At the mBEEF level, KO8 (space group I4mm, No. 107) shows an enthalpy of formation of -0.2 eV/atom.
According to PET-OMAD-S (machine-learned potential), Sr2CdPbS4 (space group P2/m, No. 10) (remark: without LO-TO splitting) has a highest optical phonon frequency at Γ of 262 cm-1.
According to rVV10, PbBrI (space group P21/m, No. 11) (+2% biaxial strain in the (100) plane) has a softest optical mode frequency at q = 0 (negative if unstable) of 10.62 cm-1.
At the PBEsol level, ordered In0.5Ga0.5B2N3 (space group Cm, No. 8) (remark: doubtful) shows a hole conductivity effective mass (directional harmonic mean) of 0.961 mₑ.